We ran r2SCAN on B on Si's site with added H near the interface of SiO2 on Si(001) (model 2) (8.0 Å into the Si from interface 1) (remark: one site in one model; shallow levels aren't counted) and found that its thermodynamically stable charge state across the entire band gap of Si is 0.00 e.
We ran r2SCAN on a Si dangling bond (backed by three Si) with added H near the interface of HfO2/SiO2 on Si(001) (in the silicon layer, 0.7 Å away from interface 4 with SiO2, bottom (001) face) (remark: one site in one model; shallow levels aren't counted; a lower structure may be missing) and found that its thermodynamically stable charge state across the entire band gap of Si is 0.00 e.